Computed values

According to rev-vdW-DF2, the step N2O* → N2* + O* on DMBD-precovered Ru(0001) (1.3 DMBD/nm²) (1.59 nm² cell, dmbd: 2,3-dimethylbutadiene) (remark: this method missed its lab check on clean surfaces' barriers) has a forward barrier Ea,fwd, referenced to the adsorbed reactant of 0.16 eV, a reverse activation barrier from the separately adsorbed products of 3.01 eV and a transition-state energy relative to the gas-phase reactant of -1.21 eV.